First-principles data

Calculations on a freestanding sheet of Hf3 S6 Se2 Sn1 (space group C2/m) (layer count 2) with r²SCAN+rVV10 yield an E_vac − E_CBM of 6.33 eV.
Calculations on Al1 Ga1 N2(010) (space group Pmc2₁) (film thickness 10.9 Å) with PBE0@PBE yield an E_vac − E_CBM of 2.79 eV.
With HSE06, we obtain for a sheet of Bi6Te5SSe3 (remark: doubtful) an E_vac − E_CBM of 4.93 eV.
With HSE06@PBE, we obtain for a (0001)-oriented slab of trisilicon tetranitride (around 7 Å in thickness) an E_vac − E_CBM of 3.34 eV.
Calculations on the (11-20) surface of CdZnSeTe (space group P3m1) (4.4 Å film) with PBE+D3(BJ) yield an E_vac − E_CBM of 3.41 eV.
Calculations on the (111) surface of Li3As (space group Pm-3m) (4.5 Å film) with RPBE yield an E_vac − E_CBM of 3.99 eV.
Calculations on a freestanding sheet of Ga3 S1 Se2 with PBE yield an E_vac − E_CBM of 3.95 eV.
With PBE+D3, we obtain for Cu1 Li1 O1(110) (space group I4/mmm) (film thickness 12.0 Å) an E_vac − E_CBM of 2.41 eV.
With vdW-DF-C09, we obtain for a freestanding sheet of dibismuth tritelluride (space group R3̄m) (thickness 1 layer) an E_vac − E_CBM of 4.30 eV. In the lab, Bi2Te3 (R-3m) shows an electron affinity of 5.2 eV.
With revPBE+D3(BJ), we obtain for a freestanding sheet of 6R-lead diiodide (layer count 2) an E_vac − E_CBM of 3.57 eV.
Calculations on Ag1 Se1 Tl1(010) (space group Pnma) (film thickness 6.9 Å) with PBEsol yield an E_vac − E_CBM of 3.99 eV.
With PBEsol, we obtain for a freestanding sheet of Bi1 Sb3 Se5 Te1 an E_vac − E_CBM of 4.92 eV.
With PBE, we obtain for zinc-blende indium monoantimonide(110) (space group F4̄3m) (film thickness 11.7 Å) an E_vac − E_CBM of 4.04 eV. In experiments on it, the electron affinity is 4.59 eV (single crystal, (110) face, photoelectric threshold minus gap).
With r²SCAN+D3(BJ), we obtain for a sheet of Janus SnSSe (space group P3m1) (3 layers) (remark: doubtful) an E_vac − E_CBM of 5.07 eV.
Calculations on a freestanding sheet of Bi1 Ge1 Sb1 Te4 (space group R3m) (layer count 2) with LDA yield an E_vac − E_CBM of 4.42 eV.
With PW91, we obtain for B1 magnesium selenide(001) (film thickness 16.3 Å) an E_vac − E_CBM of 3.25 eV.